First-principles data

compound & space group & case & functional & result \\
\hline
1T-platinum ditelluride & - & - & DFT (r2SCAN) & density of states within about 0.4 eV of the Fermi level 0.370 states/eV per atom \\
AlB$_{2}$P$_{2}$As & I$\bar{4}$m2, no. 119 & (1 0 0) facet, 3.4 Å thick & hybrid DFT (HSE06) & ionization potential 5.50 eV \\